According to HSE06 ΔSCF on r2SCAN+rVV10 geometries, an In atom (in CH3In; bonded to C, and to C and Si of the surface) of reacted InMe3 (split into CH3In (on C and Si), CH3 (on Si) and CH3 (on C)) on adsorbate-free 4H-SiC(112̄0) surface (surface coverage 0.93 nm⁻²) (remark: not checked against measurements; other products may be lower) has a ΔBE(In 3d5/2) vs. In bonded to 3 C in InMe3(g) of -1.00 eV.